r2SCAN+rVV10 run on F/Ge(110) at a coverage of one F on every top-layer Ge atom, etch step (*Ge)GeF3 + H2O(g) → *GeH + GeF3(OH)(g) (H2O breaking the last Ge-Ge back bond; once the site has reacted with 2 F2), periodic slab with a lateral area of 1.36 nm² (remark: may include the relief of strain in an etched pit; other bonds change too) finished: change in outward dipole moment per cell after the reaction step and removal of any gaseous product, relative to the surface before the step = 0.13 e Å
r²SCAN run on a-In–Ga–Zn–O with cation ratio In:Ga:Zn = 1:2:1, O atom (bonded to 2 In and 2 Zn; 2.84 Å from the defect) at interstitial H (charge +1; as a hydroxyl; nearest metals Zn at 2.3 Å, In at 2.4 Å, Ga at 2.6 Å, In at 2.6 Å and Ga at 2.8 Å) (remark: such values missed their lab check; a learned potential made the glass) finished: NQCC C_Q for ¹⁷O = -2.10 MHz, η (EFG) = 0.73
optB88-vdW on rev-vdW-DF2 geometries run on (100) face of bare copper, ordered monolayer of the sulfonic acid C4H10O3S (R-SO3H → RSO3* + ½ H2, R = butyl), 5.26 molecules/nm², 2 per cell (remark: this kind of calculation missed its lab check; such changes were mostly too negative; noisy by about 0.05 eV) finished: ΔWF upon coating = -0.52 eV
harmonic transition-state theory on r2SCAN+rVV10//rev-vdW-DF2 run on reaction Rh(EtCp)(cod)* + H* → Rh(cod)* + EtCpH* on Rh(100), EtCpH: 1-ethylcyclopentadiene, cod: 1,5-cyclooctadiene (remark: the same calculation in rev-vdW-DF2 missed its lab check on barriers; an adsorbed state has a lower form, perhaps behind a barrier; may include the slab's own magnetism; the program warned about an electronic state; only an estimate, as no saddle converged) finished: log10(k_f/s⁻¹) at 200 °C, per site at unit coverages = 3.5, log10(k_f/s⁻¹) at 300 °C, per site at unit coverages = 5.1, log10(k_f/s⁻¹) at 400 °C, per site at unit coverages = 6.2
HSE06-D3(BJ) on r2SCAN+rVV10 geometries run on single H atom with free-standing graphene containing a 21.8° tilt boundary of 5- and 7-membered rings (remark: barely checked against measurements) finished: binding energy at the most stable site (relative to the free atom, positive if bound) = 1.59 eV, adsorption energy referenced to ½ H2, at the deepest site = 0.67 eV, deepest-site energy with respect to the adsorbed atom on the undefected layer = -0.82 eV
PBEsol run on (0001) face of beta-Si3N4 carrying 6.0 NH2 sites and 6.0 NH sites per nm², band of the antisymmetric Ru-C stretch of C bonded to O and Ru (mixed with the skeletal bend at C bonded to three C and Ru; one mode per cell) at the reacting site after the step Ru(dmbd)(CO)3 → Ru(dmbd)(CO)2* + CO (dmbd = 2,3-dimethylbutadiene), lateral cell size 1.5 nm² (remark: such values missed their lab check in r2SCAN+rVV10; the product may have lower forms; less sure, as it couples to atoms that were held) finished: harmonic vibrational wavenumber ν̃ = 478 cm^-1
RPBE//rev-vdW-DF2 run on decomposition of adsorbed Ru(CH2CHCHCH2)(CO)3 to adsorbed Ru(CO)3 and CH2CHCHCH2 over the ruthenium (0001) surface with 1.9 preadsorbed CH2CHCHCH2 per square nanometer, simulation cell of 1.59 nm² in the surface plane (remark: a ligand is bound by another atom than usual) finished: activation energy from the adsorbed reactant = 0.98 eV
r2SCAN with semicore states run on amorphous gallium zinc oxide with an atomic Ga:Zn ratio of 1:5, Zn atom (bonded to 5 O at 1.98 to 2.16 Å), defect-free, melt-quenched sample 5 (remark: such values missed their lab check; a learned potential made the glass) finished: C_Q (e²qQ/h) of ⁶⁷Zn = 28.5 MHz
transition-state theory on r2SCAN+rVV10 run on Ta3N5 in non-crystalline form, one H2 molecule, at one cell's bottleneck, in a ring of 4 Ta and 4 N atoms, centred 1.9 Å from the nearest atom of the undisturbed glass, closest contact H to N 1.90 Å (remark: not checked against measurements; a learned potential made the glass; bonds of the glass change; for the intact gas, which may also react with the glass; uncertain by an order of magnitude or more; a real film may be far more permeable) finished: log₁₀[P/(mol m⁻¹ s⁻¹ Pa⁻¹)] (that cell, dilute gas, 25 °C) = -41.7, log₁₀[P/(mol m⁻¹ s⁻¹ Pa⁻¹)] (that cell, dilute gas, 200 °C) = -31.4, log₁₀[P/(mol m⁻¹ s⁻¹ Pa⁻¹)] (that cell, dilute gas, 400 °C) = -26.1
ωB97M-V/C-PCM//B3LYP-D4 run on Si–Si scission by aqueous NH4⁺/HF2⁻ in Si(SiH3)F2-SiH3 (Si cluster model), associative mechanism, 3 additional explicit waters, preformed etchant complex at 1 mol/L (remark: this method missed its lab check; rough, as its top isn't a saddle; B3LYP-D4 and ωB97M-V disagree, so the saddle may be misplaced) finished: log10 of the pseudo-first-order Eyring rate constant per bond in s⁻¹ at 25 °C and 1 mol/L preassociated etchant = 0.6
r2SCAN with semicore states run on amorphous indium zinc oxide with an atomic In:Zn ratio of 1:2, O atom (bonded to 1 In and 3 Zn at 1.99 to 2.23 Å), defect-free, melt-quenched sample 7 (remark: such values missed their lab check; a learned potential made the glass) finished: NQCC C_Q for ¹⁷O = 1.94 MHz
HSE06-D3(BJ)//r2SCAN+rVV10 run on fluorinated monoclinic HfO2(-111), with 18.3 F per nm², reaction Hf(C2H5)3* + F* → Hf vacancy + HfF(C2H5)3(g) at a top Hf atom (originally bonded to 6 F; already out on the surface, 6.3 Å from its lattice site), in a rebuilt form of the surface, 1.31 nm² cell (remark: not checked against measurements; the surface has many rebuilt forms, and lower ones may exist; the surface is metastable, as it has a lower form) finished: desorption energy of the etching product = 2.54 eV
ωB97M-V//ωB97X-D3(BJ) run on gas-phase protolysis SiH(N(CH3)2)3 + HCOOH → Si(N(CH3)2)3(OCHO) + H2 finished: enthalpy change from reactants to products at 298 K = -108.2 kJ/mol, free enthalpy of reaction Δ_rG at 100 °C and 1 bar = -89.6 kJ/mol, free enthalpy of reaction Δ_rG at 200 °C and 1 bar = -84.8 kJ/mol, free enthalpy of reaction Δ_rG at 300 °C and 1 bar = -80.4 kJ/mol, free enthalpy of reaction Δ_rG at 400 °C and 1 bar = -76.3 kJ/mol
r2SCAN on HSE06 geometries run on ZrSiO4 (space group I41/amd), N on O's site next to N on O's site, charge +1, spin 1/2, about C1 symmetry, nucleus: O with 1 Si at 1.61 Å and 2 Zr at 2.15 to 2.31 Å, 2.83 Å from the atom with the most spin (remark: a lower, rearranged state exists) finished: ¹⁷O NQCC = -2.57 MHz, spin density integrated over the atom's Voronoi cell = 0.018 electrons
HISS run on oxygen vacancy near the SiO2/GaN(1-100) interface, 0.7 Å deep in a-SiO2, measured from interface 1 (remark: one site in one model; shallow levels aren't counted) finished: equilibrium trap charge state with the Fermi level at E_v of GaN = 2 e, equilibrium charge state with E_F at the conduction band edge of GaN = 0.00 e
PBEsol run on cubic Mo (space group Im-3m), V substituting for Mo at a ⟨100⟩ edge dislocation, ⟨100⟩(011) slip system, dislocation line along ⟨011⟩, one defect every 8.9 Å along the dislocation finished: d_NN(V) in the bulk = 2.69 Å, net charge on the vanadium atom from Löwdin population analysis, in the bulk = 0.31 e
r2SCAN+rVV10 with HSE06 band edges run on monoclinic As2Se3, Ar interstitial (remark: the carriers may be the host's own; a lower state may be missing; the guest may have taken a host atom's site) finished: most positive stable charge = 2 e
optB86b-vdW on r2SCAN geometries run on cubic RuAl (space group Pm-3m), Hf diffusion via vacancies, substitutional on the Al site, paired with V_Al (remark: not checked against measurements; a structure wasn't relaxed in its final electronic state; activation energies built on it missed their lab check) finished: 3D migration barrier = 3.29 eV, highest transition-state energy among the impurity hops, referenced to the ground-state impurity–vacancy complex = 3.29 eV
RPBE//r2SCAN+rVV10 run on low-cristobalite SiO2(101) with 4.9 single silanol groups per square nanometre, reaction O-Co(C5H5)* + H2 → O-CoH* + CpH (co-reactant's ligand exchange; following O-H* + CoCp2 → O-Co(C5H5)* + CpH; the grafted Co is bonded to one O and one OH of the surface), 1.63 nm² slab cell (remark: not checked against measurements; its electronic state is in doubt; the reference surface isn't in its lowest form) finished: ΔE_ads before reaction (negative if bound) = -0.30 eV, E_rxn (separated products vs. separated reactants) = 1.06 eV, reaction energy excluding product desorption (separated reactants to adsorbed products) = 0.27 eV
harmonic transition-state theory on optB88-vdW//rev-vdW-DF2 run on reaction Ni(CH2CHCH2)(Cp)* → Ni(Cp)* + CH2CHCH2* on Ni-terminated δ-Ni2Si(100) (axes b < a < c) precovered with 5.7 CH3 per nm², simulation cell of 1.05 nm² in the surface plane (remark: the same calculation in rev-vdW-DF2 missed its lab check on clean surfaces' barriers; the layer rearranges into a higher form than its reference, and a lower one may exist; may be too fast, as any rise to the separated fragments isn't counted) finished: log₁₀ of the forward rate constant k_f (s⁻¹) at 200 °C = 0.0, log₁₀ of the forward rate constant k_f (s⁻¹) at 300 °C = 2.2, log₁₀ of the forward rate constant k_f (s⁻¹) at 400 °C = 3.7, common logarithm of the reaction probability per surface collision from the gas phase at 300 °C, layer blocking not included = -8.1
PBEsol ΔSCF on r2SCAN geometries run on cubic Y2O3 (space group Ia-3), Bi substitutional on Y, charge -2, on the Y site with 6 O at 2.25 to 2.33 Å, atom: O with 3 Y at 2.15 to 2.26 Å and 1 Bi at 2.46 Å, 2.5 Å from the defect (remark: such values missed their lab check) finished: change in oxygen 1s binding energy from its perfect-crystal value = -0.94 eV
r2SCAN+rVV10 with HSE06 band edges run on rhombohedral Bi3SbTe6 (space group R-3m), Ge substitutional on Te, chemically ordered alloy, 6c position with a first shell of 3 Bi at a mean radius of 3.07 Å (remark: this method missed its lab check on levels) finished: 0–0 transition energy for hole capture starting from charge state +3 = 0.49 eV
HSE06 run on 4H-SiC (space group P63mc), Mg–C defect pair (Mg_{Si}–C_{i}), Si k-site, spin moment 1 μB at q = +1, 0 μB at q = 0, not the ground-state structure at q = +1 but a metastable one (remark: such energies were too low in their lab check) finished: vertical luminescence energy for conduction-band electron capture, initial defect charge +1 = 2.54 eV, Franck-Condon photoionization energy for hole release from charge +1 = 0.60 eV
optB88-vdW//rev-vdW-DF2 run on Ni(EtCp)2 adsorbed on Al-terminated Ni2Al3(10-11) (remark: the same calculation in rev-vdW-DF2 missed its lab check on binding energies) finished: harmonic free energy of adsorption at 10 Pa and 200 °C = -0.61 eV, harmonic free energy of adsorption at 10 Pa and 300 °C = -0.28 eV, harmonic free energy of adsorption at 10 Pa and 400 °C = 0.04 eV